Calculated properties

DFT (r2SCAN) gives polar orthorhombic ZrO₂ with Sn substituting for 25% of the cations (stress-free, one quasi-random Zr24Sn8O64 cell) (remark: not checked against measurements) a lattice constant a of 5.408 Å, a lattice constant b of 5.044 Å and a lattice constant c of 5.123 Å.

DFT (LDA) predicts that wurtzite GaN co-doped with Mg (16.7% of cation sites) and Zr (16.7% of cation sites) ((0001) film at 0% biaxial strain, one quasi-random Ga32Mg8Zr8N48 cell) (remark: not checked against measurements) has a lattice constant a of 3.260 Å and a lattice constant c of 5.166 Å.

r2SCAN+rVV10 predicts that TiO₂ (anatase, 16 f.u.) with Ti partially replaced by 1 Ca and 2 Ta (lowest arrangement found, stress-free, space group P1, the ideal anatase cell's axes a ≤ b) (remark: not checked against measurements) has a lattice constant a of 3.804 Å, a lattice constant b of 3.817 Å, a lattice constant c of 9.757 Å, a volume per formula unit of 35.41 Å³ and a largest deviation of a cell angle from 90° of 0.2 degrees.

DFT-PBEsol gives Ruddlesden-Popper Sr3Ti2O7 with 2 Ba for Sr in 2 formula units (lowest arrangement found, stress-free, space group I4/mmm, the ideal Ruddlesden-Popper cell's axes a ≤ b) (remark: not checked against measurements) a lattice constant a of 3.925 Å, a lattice constant b of 3.925 Å, a lattice constant c of 20.386 Å, a volume per formula unit of 157.02 Å³ and a mean bond angle at the anions that join octahedra of 179.5 degrees.